Calculated properties

Task: estimate the HSE06 ΔSCF on r²SCAN+rVV10 geometries result for a Hf atom (bonded to 4 N) of gaseous tetrakis(diethylamido)hafnium (Hf(NEt2)4) (isolated molecule) (remark: its lab check passed, but lacked some of these elements; less sure for a transition metal in a compound).
Answer: ΔBE(Hf 4f7/2) vs. gas-phase HfCl4 (reference Hf bonded to 4 Cl) -4.22 eV

Q: What does ωB97M-V//r²SCAN+rVV10 give for the reaction [C2H3O2]* + MoO2Br2 → Br* + [C2H3O2]MoO2Br* at a full inhibitor layer of acetic acid (bound by AcOH + OH* → C2H3O2* + H2O; 5.4 per nm²) on a-Al2O3 slab with 7.2 surface OH per nm² (1.11 nm² cell) (remark: not checked against measurements; from a constrained structure, not a true saddle; one patch of a glass that a learned potential made; the reference layer relaxed to a lower form; the slab has a lower form)?
A: The saddle-point energy relative to the isolated reactants is 0.40 eV and the reaction barrier from the adsorbed state is 1.44 eV.

Task: estimate the r²SCAN result for magnesium on a gallium site at a coherent twin boundary (CTB) on (111) in GaSb [F-43m] (a rotation twin, charge -1).
Answer: net atomic charge of Mg from Bader analysis, site nearest the fault plane 1.54 e, nearest-neighbour distance of Mg at the site closest to the fault plane 2.742 Å, Bader charge of Mg far from the fault 1.54 e and nearest-neighbor distance of Mg far from the fault 2.738 Å

Q: What does r²SCAN give for interstitial Al in zinc-blende GaAs [F-43m]?
A: The net atomic charge of Al from Bader analysis, defect charge state +3 is 2.14 e.

Task: estimate the r²SCAN+rVV10 result for zinc blende GaN with Sr on 8.33% of the cation sites and Sn on 8.33% of the cation sites (stress-free, one quasi-random Ga40Sr4Sn4N48 cell) (remark: the same calculation in HSE06 missed its lab check).
Answer: computed band gap (counting any defect levels) 1.07 eV

Task: estimate the harmonic transition-state theory on r²SCAN+rVV10//rev-vdW-DF2 result for the reaction Al(iPr-amd)(CH3)* → Al(iPr-amd)* + CH3* on Cu(111) (iPr-amd: N,N'-diisopropylacetamidinate) (remark: the same calculation in rev-vdW-DF2 missed its lab check on barriers).
Answer: log10 of the forward rate coefficient in s⁻¹ at 200 °C 6.8, log10 of the forward rate coefficient in s⁻¹ at 300 °C 7.9, log10 of the forward rate coefficient in s⁻¹ at 400 °C 8.7 and log10 of the reverse rate constant in s⁻¹ at 300 °C, per site at unit coverages 9.3

Task: estimate the r²SCAN on r²SCAN+rVV10 geometries result for a Br atom (bonded to Ti, and to 3 Ru of the surface; one of 2 alike) of intact adsorbed TiBr4 on bare Ru(0001) (coverage 0.99 per nm²) (remark: partly dissociated, with a bond stretched by over 18%).
Answer: ground-state partial charge on Br from Bader analysis -0.42 e, Bader charge of Br with the core hole (hole charge included) -0.01 e and ΔN_Bader of the adsorbate (core-hole state minus ground state, overestimates charge transfer) 0.68

Task: estimate the RPBE ΔSCF on r²SCAN+rVV10 geometries result for a surface Ru atom (bonded to 6 Al and 4 Ru, and to O of the adsorbate; level with the adsorbate-free surface's top heavy atom; one of 4 alike) beside reacted O3 (split into 3 × O (on Al and Ru)) on bare (110) face of RuAl (coverage 1.00 per nm²) (remark: its lab check passed, but had no case like this; its calibration, in a metal, may not carry over; other products may be lower).
Answer: Ru 3d5/2 binding energy (referenced to the Fermi level, calibrated to one measured line) 279.02 eV

Task: estimate the ωB97M-V//ωB97X-D3(BJ) result for the gas-phase ion-pair formation e⁻ + benzotriazole → C6H4N3⁺ (SMILES c1ccc2c(c1)[N]N=N2) + H⁻ + e⁻ (remark: not checked against measurements; a ground state's spin is unsure).
Answer: thermodynamic threshold (T = 0 K) 12.78 eV

Task: estimate the r²SCAN+rVV10 result for an adsorbed molybdenum cluster of 5 atoms on clean RuO2(110) (unreacted with the surface) (remark: this method missed its lab check; a larger cell may hold a lower, longer shape; rests on an intact structure that is metastable against reacting with the surface; the slab's magnetism may be an artefact).
Answer: energy of the heaped or upright form less the flat-lying form -0.48 eV

Task: estimate the optB88-vdW//rev-vdW-DF2 result for adsorbed CHCCHCHCC on the Si-terminated (011) facet of PtSi (axes chosen so that b < a < c) (remark: the same calculation in rev-vdW-DF2 missed its lab check).
Answer: formation energy relative to CH4(g) and H2(g) 8.31 eV

Q: What does RPBE//r²SCAN+rVV10 give for the reaction Pd* + CO(g) → Pd(CO)* at a top Pd atom (originally bonded to 4 Cl) on α-PdCl2(110) (1.55 nm² cell) (remark: not checked against measurements)?
A: The reaction energy of ligand uptake is -0.24 eV.

Q: What does r²SCAN+rVV10 give for SiCl2 adsorbate on non-crystalline HfO2 with an areal density of 6.7 OH groups per nm² (coverage 0.84 per nm², intact) (remark: one small patch, and a learned potential made the glass; a bond of the surface opens)?
A: The Bader charge on the adsorbate (net, positive for electron loss) is 0.15 e and the VL shift upon adsorption is 1.16 eV.

Q: What does ωB97M-V//r²SCAN+rVV10 give for RuO4 adsorbed on the clean α-MoO3(010) surface (coverage 0.77 per nm², intact) (remark: not checked against measurements)?
A: The E_slab+ads − E_slab − E_ads,free is -0.37 eV.

Task: estimate the HSE06 result for an O vacancy near the interface of monoclinic HfO2 with its (001) face on amorphous SiO2 (2.2 Å into the amorphous SiO2 from interface 1, total charge 0, reaction: among the atoms of Si-Si + a free H atom, a step that breaks Si-Si and Si-O and forms Si-H) (remark: one path at one site in one model; a more direct path may be much lower; not checked against measurements).
Answer: energy of the transition state relative to the neutral site alone and a free H atom 0.11 eV

Q: What does transition-state theory on r²SCAN+rVV10 give for RuO4 adsorbed on a full inhibitor layer of butanoic acid (bound by nPrCOOH + NH2* → C4H7O2* + NH3; 4.3 per nm²) on amorphous Si3N4 with 4.3 NH2 and 4.3 NH per nm² (1.16 nm² cell) (remark: not checked against measurements; one patch of a glass that a learned potential made; the slab has a lower form; with estimated vibrations)?
A: The Arrhenius parameter Ea of molecular desorption at 250 °C is 0.48 eV, the log10 of the desorption prefactor of the molecularly adsorbed species in s⁻¹ at 250 °C is 15.4, the log10 of the molecular desorption rate constant in s⁻¹ at 150 °C is 9.7, the log10 of the molecular desorption rate constant in s⁻¹ at 250 °C is 10.8 and the log10 of the molecular desorption rate constant in s⁻¹ at 350 °C is 11.5.